Computed values

Q: What does PBEsol give for Ta12SnGeSi2 in Fm-3?
A: The ΔHf is -0.22 eV per atom.

Q: What does PBE+D3(BJ) give for In2Te3 in R-3m, no. 166?
A: The ΔHf is -0.25 eV per atom.
In experiments on In2Te3 (β, F-43m), the formation enthalpy is -199 kJ/mol, or -0.412 eV/atom.

Task: estimate the rSCAN result for Cu2OSe in P-4m2, no. 115.
Answer: ΔHf -0.36 eV per atom

Task: estimate the PBE+D3(BJ) result for a sheet of Bi4SeS5 in Pm (1 layer).
Answer: ΔHf -0.41 eV per atom